Simulation summary

Compound, System, Theory, "Shortest interfacial C-Hf bond, adsorbate C to substrate Hf [angstrom]"
"benzene adsorbed on hydroxylated monoclinic HfO2(-111), with 2.3 terminal OH and 2.3 bridging OH per nm²", associative (non-dissociative) adsorption at 0.76 nm⁻², r2SCAN+rVV10, 3.07